{"compound": "Mg2In6Ga", "space_group": "C2/m", "method": "DFT (r2SCAN)", "absorption cross section per unit volume of a small sphere in water from 400 to 700 nm [μm²/μm³]": 3.4, "absorption cross section per unit volume of a small sphere in water from 700 to 1350 nm [μm²/μm³]": 0.95}
{"compound": "CaZn2Al5", "space_group": "Immm", "method": "DFT (r2SCAN)", "absorption cross section per unit volume of a small sphere in water from 400 to 700 nm [μm²/μm³]": 6.7, "absorption cross section per unit volume of a small sphere in water from 700 to 1350 nm [μm²/μm³]": 3.3}
{"compound": "Nb5Te4", "space_group": "I4/m, No. 87", "method": "DFT (r2SCAN)", "absorption cross section per unit volume of a small sphere in water from 400 to 700 nm [μm²/μm³]": 15, "absorption cross section per unit volume of a small sphere in water from 700 to 1350 nm [μm²/μm³]": 6.5}
{"compound": "Ge2Nb2Sc", "space_group": "P4/mbm, No. 127", "method": "DFT (r2SCAN)", "absorption cross section per unit volume of a small sphere in water from 400 to 700 nm [μm²/μm³]": 12, "absorption cross section per unit volume of a small sphere in water from 700 to 1350 nm [μm²/μm³]": 4.5}
{"compound": "B2CaLaPd8", "space_group": "P6/mmm, No. 191", "method": "DFT (r2SCAN)", "absorption cross section per unit volume of a small sphere in water from 400 to 700 nm [μm²/μm³]": 17, "absorption cross section per unit volume of a small sphere in water from 700 to 1350 nm [μm²/μm³]": 4.7}
{"compound": "Sc3Hf2TaN6", "space_group": "C2/m", "method": "DFT (r2SCAN)", "absorption cross section per unit volume of a small sphere in water from 400 to 700 nm [μm²/μm³]": 52, "absorption cross section per unit volume of a small sphere in water from 700 to 1350 nm [μm²/μm³]": 2.5}
{"compound": "AsPdS", "space_group": "P2_13, No. 198", "method": "DFT (r2SCAN)", "absorption cross section per unit volume of a small sphere in water from 400 to 700 nm [μm²/μm³]": 14, "absorption cross section per unit volume of a small sphere in water from 700 to 1350 nm [μm²/μm³]": 7.2}
{"compound": "Ge3Ru2Sc3", "space_group": "Cmcm, No. 63", "method": "DFT (r2SCAN)", "absorption cross section per unit volume of a small sphere in water from 400 to 700 nm [μm²/μm³]": 12, "absorption cross section per unit volume of a small sphere in water from 700 to 1350 nm [μm²/μm³]": 5.4}
{"compound": "Rh2Zn5", "space_group": "R-3m, No. 166", "method": "DFT (r2SCAN)", "absorption cross section per unit volume of a small sphere in water from 400 to 700 nm [μm²/μm³]": 20, "absorption cross section per unit volume of a small sphere in water from 700 to 1350 nm [μm²/μm³]": 5.6}
{"compound": "Ti3Rh2IrGa3", "space_group": "P-62m", "method": "DFT (r2SCAN)", "absorption cross section per unit volume of a small sphere in water from 400 to 700 nm [μm²/μm³]": 9.2, "absorption cross section per unit volume of a small sphere in water from 700 to 1350 nm [μm²/μm³]": 3.7}
{"compound": "Fe2Ge", "space_group": "I4/mmm, No. 139", "method": "DFT (r2SCAN)", "absorption cross section per unit volume of a small sphere in water from 400 to 700 nm [μm²/μm³]": 18, "absorption cross section per unit volume of a small sphere in water from 700 to 1350 nm [μm²/μm³]": 5.3}
{"compound": "Au3Mg5", "space_group": "I4/mcm, No. 140", "method": "DFT (r2SCAN)", "absorption cross section per unit volume of a small sphere in water from 400 to 700 nm [μm²/μm³]": 11, "absorption cross section per unit volume of a small sphere in water from 700 to 1350 nm [μm²/μm³]": 2.5}
{"compound": "As2RuTi6", "space_group": "P-62m, No. 189", "method": "DFT (r2SCAN)", "absorption cross section per unit volume of a small sphere in water from 400 to 700 nm [μm²/μm³]": 13, "absorption cross section per unit volume of a small sphere in water from 700 to 1350 nm [μm²/μm³]": 4.2}
{"compound": "FeNbPtRh", "space_group": "Pmmm, No. 47", "method": "DFT (r2SCAN)", "absorption cross section per unit volume of a small sphere in water from 400 to 700 nm [μm²/μm³]": 7.4, "absorption cross section per unit volume of a small sphere in water from 700 to 1350 nm [μm²/μm³]": 2.2}
{"compound": "C2GeInNb4", "space_group": "P-6m2, No. 187", "method": "DFT (r2SCAN)", "absorption cross section per unit volume of a small sphere in water from 400 to 700 nm [μm²/μm³]": 12, "absorption cross section per unit volume of a small sphere in water from 700 to 1350 nm [μm²/μm³]": 5.7}
{"compound": "As3Pd4SnSr2", "space_group": "P-4m2, No. 115", "method": "DFT (r2SCAN)", "absorption cross section per unit volume of a small sphere in water from 400 to 700 nm [μm²/μm³]": 32, "absorption cross section per unit volume of a small sphere in water from 700 to 1350 nm [μm²/μm³]": 6.4}
{"compound": "NbPdPtAl", "space_group": "P4mm", "method": "DFT (r2SCAN)", "absorption cross section per unit volume of a small sphere in water from 400 to 700 nm [μm²/μm³]": 17, "absorption cross section per unit volume of a small sphere in water from 700 to 1350 nm [μm²/μm³]": 5.5}
{"compound": "HfNb4Ta", "space_group": "C2/m, No. 12", "method": "DFT (r2SCAN)", "absorption cross section per unit volume of a small sphere in water from 400 to 700 nm [μm²/μm³]": 16, "absorption cross section per unit volume of a small sphere in water from 700 to 1350 nm [μm²/μm³]": 3.7}
{"compound": "Ga3La2Pt4", "space_group": "Cmce, No. 64", "method": "DFT (r2SCAN)", "absorption cross section per unit volume of a small sphere in water from 400 to 700 nm [μm²/μm³]": 16, "absorption cross section per unit volume of a small sphere in water from 700 to 1350 nm [μm²/μm³]": 5.4}
{"compound": "Ag5Ca2Ga5", "space_group": "Pmmm, No. 47", "method": "DFT (r2SCAN)", "absorption cross section per unit volume of a small sphere in water from 400 to 700 nm [μm²/μm³]": 19, "absorption cross section per unit volume of a small sphere in water from 700 to 1350 nm [μm²/μm³]": 4.5}
{"compound": "Sc6InP2Se3", "space_group": "C2/m", "method": "DFT (r2SCAN)", "absorption cross section per unit volume of a small sphere in water from 400 to 700 nm [μm²/μm³]": 19, "absorption cross section per unit volume of a small sphere in water from 700 to 1350 nm [μm²/μm³]": 9.2}
{"compound": "BaMg9Zn3", "space_group": "C2/m, No. 12", "method": "DFT (r2SCAN)", "absorption cross section per unit volume of a small sphere in water from 400 to 700 nm [μm²/μm³]": 10, "absorption cross section per unit volume of a small sphere in water from 700 to 1350 nm [μm²/μm³]": 2.4}
{"compound": "Cu6Pd5Pt", "space_group": "C2/m, No. 12", "method": "DFT (r2SCAN)", "absorption cross section per unit volume of a small sphere in water from 400 to 700 nm [μm²/μm³]": 19, "absorption cross section per unit volume of a small sphere in water from 700 to 1350 nm [μm²/μm³]": 4.1}
{"compound": "BaMgAl", "space_group": "I4/mmm", "method": "DFT (r2SCAN)", "absorption cross section per unit volume of a small sphere in water from 400 to 700 nm [μm²/μm³]": 21, "absorption cross section per unit volume of a small sphere in water from 700 to 1350 nm [μm²/μm³]": 6.0}
{"compound": "Ga4RhSr", "space_group": "Pmma, No. 51", "method": "DFT (r2SCAN)", "absorption cross section per unit volume of a small sphere in water from 400 to 700 nm [μm²/μm³]": 13, "absorption cross section per unit volume of a small sphere in water from 700 to 1350 nm [μm²/μm³]": 4.2}
{"compound": "As3GeLa6P2", "space_group": "C2/m, No. 12", "method": "r2SCAN+rVV10", "absorption cross section per unit volume of a small sphere in water from 400 to 700 nm [μm²/μm³]": 13, "absorption cross section per unit volume of a small sphere in water from 700 to 1350 nm [μm²/μm³]": 8.2}
{"compound": "SmCuPb", "space_group": "P63/mmc", "method": "DFT (r2SCAN)", "absorption cross section per unit volume of a small sphere in water from 400 to 700 nm [μm²/μm³]": 17, "absorption cross section per unit volume of a small sphere in water from 700 to 1350 nm [μm²/μm³]": 4.4}
{"compound": "As2GeSSc4", "space_group": "P2/m, No. 10", "method": "DFT (r2SCAN)", "absorption cross section per unit volume of a small sphere in water from 400 to 700 nm [μm²/μm³]": 14, "absorption cross section per unit volume of a small sphere in water from 700 to 1350 nm [μm²/μm³]": 6.5}
{"compound": "Ga3Rh", "space_group": "Cmcm, No. 63", "method": "DFT (r2SCAN)", "absorption cross section per unit volume of a small sphere in water from 400 to 700 nm [μm²/μm³]": 10, "absorption cross section per unit volume of a small sphere in water from 700 to 1350 nm [μm²/μm³]": 4.1}
{"compound": "Ni2RuZr3", "space_group": "P4/mmm, No. 123", "method": "DFT (r2SCAN)", "absorption cross section per unit volume of a small sphere in water from 400 to 700 nm [μm²/μm³]": 14, "absorption cross section per unit volume of a small sphere in water from 700 to 1350 nm [μm²/μm³]": 5.5}
{"compound": "Bi2Y", "space_group": "Pnma, No. 62", "method": "r2SCAN+rVV10", "absorption cross section per unit volume of a small sphere in water from 400 to 700 nm [μm²/μm³]": 12, "absorption cross section per unit volume of a small sphere in water from 700 to 1350 nm [μm²/μm³]": 4.3}
{"compound": "Nb2Pd6Ru", "space_group": "C2/m, No. 12", "method": "DFT (r2SCAN)", "absorption cross section per unit volume of a small sphere in water from 400 to 700 nm [μm²/μm³]": 9.4, "absorption cross section per unit volume of a small sphere in water from 700 to 1350 nm [μm²/μm³]": 3.5}